Calculated properties

Task: estimate the r2SCAN+rVV10 result for the reaction Si-C + HF → Si-F + H-C of one molecule with one Si-C bond in Si40C44H60 model of a-SiC:H at 42 at% H (at one 1.9 Å bond picked for a low transition state, with the attacked Si bonded to 4 C, and the leaving C to 4 Si at angles of 84°, 104° and 136° to the bond, with the molecule beside it, before it reacts) (remark: the glass is a bond-switching model).
Answer: distance from the attacked Si to the leaving C 1.90 Å, distance from the attacked Si to the molecule's F 3.37 Å, distance from the molecule's F to the transferred H 0.96 Å and distance from the leaving C to the transferred H 4.33 Å

Task: estimate the r2SCAN+rVV10 result for the reaction Si-C + HF → Si-F + H-C of one molecule with one Si-C bond in hydrogenated amorphous silicon carbonitride (SiCN:H) with 39% H (modelled as Si36N22C28H54) (at one 1.89 Å bond picked for a low product, with the attacked Si bonded to 1 H, 1 N and 2 C, and the leaving C to 1 H and 3 Si at angles of 90°, 110° and 146° to the bond, with the molecule beside it, before it reacts) (remark: the glass is a bond-switching model).
Answer: distance from the attacked Si to the leaving C 1.92 Å, distance from the attacked Si to the molecule's F 3.28 Å, distance from the molecule's F to the transferred H 0.96 Å and distance from the leaving C to the transferred H 1.92 Å

Task: estimate the r2SCAN+rVV10 result for the reaction Si-CH3 + HBr → Si-Br + CH4 of one molecule with one Si-CH3 bond in Si27C18O45H54 supercell representing low-k OSG (SiCOH) with 2 terminal methyls per 3 Si (pre-reaction complex at one representative 1.83 Å Si–C bond, attacked Si coordinated by 3 O and 1 C, leaving C by 3 H and 1 Si at 109°, 110° and 113° to that bond) (remark: the glass is a bond-switching model).
Answer: distance from the attacked Si to the leaving C 1.82 Å, distance from the attacked Si to the molecule's Br 4.18 Å, distance from the molecule's Br to the transferred H 1.45 Å and distance from the leaving C to the transferred H 2.94 Å